(101) surface of α-cristobalite SiO2 with 4.9 Q³ silanols/nm², band of the bend of CH bonded to two C and Ir (mixed with the C-C stretch of CH2 bonded to two C; the 5th highest in wavenumber of 8 such; 2 modes per cell) at the reacting site after the step O-H* + Ir(EtCp)(cod) → O-Ir(cod)* + EtCpH (cod = 1,5-cyclooctadiene), 1.6 nm² surface cell by DFT (PBEsol) (remark: such values missed their lab check in r2SCAN+rVV10; another conformer than in r2SCAN+rVV10; the product may have lower forms) → intensity-weighted ⟨ν̃_harm⟩ 962 cm⁻¹